Computed values

BiSbSe2Te, Si dopant on a Sb site in a sheet, site fraction 1/7 / HSE06+D3(BJ) / calculated energy gap between occupied and unoccupied states: 0.554 eV / net spin magnetic moment per cell: 1 μ_B / maximum site-projected spin moment: 0.170 μ_B
CuPt-ordered InGaAs2, neutral antisite As on the In sublattice, cell size N_atoms = 28 / LDA / calculated energy gap between occupied and unoccupied states: 0.000 eV
cubic sodium bismuthide / PBE+D3 / calculated energy gap between occupied and unoccupied states: 0.000 eV
Ge5Si (space group #44), at a (001) biaxial strain of -0.75% / GFN1-xTB (tight binding) / calculated energy gap between occupied and unoccupied states: 0.000 eV
InGaSe2 (space group #31), Pb dopant on an In site, x_Pb = 12.5% / optB86b-vdW (remark: doubtful) / calculated energy gap between occupied and unoccupied states: 0.000 eV
α-tungsten(VI) oxide (space group #130), Ta dopant on a W site, site fraction 1/8 / PBEsol / calculated energy gap between occupied and unoccupied states: 0.000 eV
Cu2InGaSe4 (space group #82) / optB88-vdW / calculated energy gap between occupied and unoccupied states: 0.000 eV
magnesium metagermanate (MgGeO3) (space group #8), Ga dopant on a Ge site (6-fold site), x_Ga = 25% / BLYP+D3(BJ) / calculated energy gap between occupied and unoccupied states: 0.000 eV
carbon (C) (space group #166), O at a substitutional site (site 2 of 2), site fraction 1/64 / r²SCAN+rVV10 / calculated energy gap between occupied and unoccupied states: 0.124 eV
6H-zinc sulphide, neutral Zn self-interstitial, cell size N_atoms = 36 / PBE0@PBE / calculated energy gap between occupied and unoccupied states: 1.996 eV
CdZnSiO4 (space group I212121), neutral Si interstitial, 28-atom cell / HSE06@PBE / calculated energy gap between occupied and unoccupied states: 1.837 eV
MoSTe (space group P-3m1), neutral Te-on-Mo antisite, under +3% of biaxial strain in the (0001) plane (on the ordered crystal's own axes), 24-atom cell / rev-vdW-DF2 / calculated energy gap between occupied and unoccupied states: 0.000 eV